First-principles data

We ran r2SCAN meta-GGA on Cu3PS4 (Pmn21) and found that its density is 4.24 g/cm³, its energy above competing phases is -64 meV/atom and its cohesive energy is 3.73 eV/atom.